{"compound": "non-crystalline SiO2 with 4.1 surface OH groups per square nanometer", "system": "reaction O-H* + SiMe2(tBu)(NMe2) → O-SiMe2(tBu)* + HNMe2 (SiMe2(tBu)(NMe2) = (tert-butyl)(dimethylamino)dimethylsilane), A = 1.45 nm² per cell", "method": "HSE06-D3(BJ)//r2SCAN+rVV10", "remark": "not checked against measurements; one patch of a glass that a learned potential made; the slab has a lower form", "energy change of reaction from isolated reactants to adsorbed products [eV]": -1.59, "energy of the separated products relative to the separated reactants [eV]": -1.19, "desorption energy E_des of the gas-phase product [eV]": 0.40}